DFT results

With DFT (r2SCAN), we obtain for InMn2AgTe4 (I-42m) a Néel transition temperature of 130 K, a mean-field estimate of the ordering temperature of 201 K, a ΘCW of -236 K, a magnon bandwidth of 22 meV, a maximum magnon velocity v_max of 11 km s⁻¹ and a minimum spin-wave velocity of 6.0 km s⁻¹.
Calculations on Rb2CuCl7 (I4/mmm) with r2SCAN+rVV10 yield an energy separation between the two highest valence bands of 0.00 eV.
Calculations on Ga16Co3Y4 (P4/mmm) with DFT (r2SCAN) yield a modulus of rigidity (G) of 65.5 GPa, a Young's modulus E of 160 GPa, a Poisson's coefficient ν of 0.22, a density ρ of 6.95 g cm⁻³, a bulk modulus −V(∂P/∂V) of 96.7 GPa and an elastic anisotropy index Aᵁ of 0.12.
With DFT (r2SCAN), we obtain for Ga3NiZr2 (Cm) a real permittivity ε′ at 633 nm of 5.3 and an imaginary permittivity ε″ at 633 nm of 17.
With r2SCAN+rVV10, we obtain for Nb2RhS6 (C2/m) (remark: metallic, and in good metals electrons carry most of the heat) a Pugh's ductility index (B/G) of 1.62, a vl of 4.40 km s⁻¹, a S-wave velocity VS of 2.56 km s⁻¹, a Debye velocity of 2.84 km s⁻¹, a θ_Debye of 316 K and a glass limit of κ_lat of 0.74 W/(m·K).
Calculations on LaHfF7 (P21) with DFT (r2SCAN) yield an elastic constant C46 of 1.9 GPa.
Calculations on Cs(NH3)NH2 (Pnma) with DFT (r2SCAN) (remark: elastically unstable) yield a density ρ of 2.84 g cm⁻³.
With DFT (r2SCAN), we obtain for Ti6PtN4 (Cmcm) a volume-specific absorption cross-section σ_abs/V of a small sphere in H₂O (400–700 nm) of 19 μm²/μm³ and a volume-specific absorption cross-section σ_abs/V of a small sphere in H₂O (700–1350 nm) of 5.0 μm²/μm³.